Crystal  Space group  Method  Calculated smallest direct gap [eV]
InOF  P21/c  DD-RSH-CAM+SOC  4.307